First-principles data

r²SCAN run on Co5Ni3 (space group No. 194) finished: volume per atom = 11 Å³ per atom
r²SCAN run on Ti2TlCBi2 (space group P63/mmc) finished: volume per atom = 21 Å³ per atom
r²SCAN run on CaCu3Ga2Ru2O12 (space group No. 12) finished: volume per atom = 10 Å³ per atom
HSE06+D3 run on ThNCl (space group No. 129) finished: volume per atom = 19 Å³ per atom